crystal	method	remark	W spin moment [Bohr magnetons]
orthorhombic tungsten ditelluride	B3LYP	it relaxed far from the starting structure	0.00